Calculated properties

## HgCu$_2$O$_4$ (I4$_1$/a, No. 88)
HSE06 results
calculated least direct gap: 1.61 eV
calculated band gap with spin-orbit coupling: 1.58 eV
calculated least direct gap with spin-orbit coupling: 1.58 eV

## RhRb$_2$O$_4$ (C2/m, No. 12)
HSE06 results
calculated least direct gap: 1.64 eV

## ScSiTe$_3$ (P-31m, No. 162)
GW (G₀W₀@r2SCAN) results
calculated least direct gap: 2.02 eV
quasiparticle weight at valence top: 0.77
quasiparticle weight at conduction bottom: 0.74
calculated band gap with spin-orbit coupling: 1.37 eV
calculated least direct gap with spin-orbit coupling: 1.86 eV

## Na$_6$P$_4$O$_{10}$·4H$_2$O (P-1, No. 2)
r2SCAN results
calculated least direct gap: 4.07 eV

## C9H10N2 (P21)
HSE06 results
calculated least direct gap: 5.12 eV
calculated band gap with spin-orbit coupling: 4.96 eV

## BiAgCa (P6$_3$mc, No. 186)
HSE06 results
calculated least direct gap: 0.17 eV
calculated band gap with spin-orbit coupling: 0.00 eV

## Pu$_3$NiCs$_2$O$_{12}$ (P-1, No. 2)
r2SCAN+U results
calculated least direct gap: 1.19 eV
calculated band gap with spin-orbit coupling: 0.96 eV

## Cu$_3$OF$_5$ (Pc, No. 7)
HSE06 results
calculated least direct gap: 2.15 eV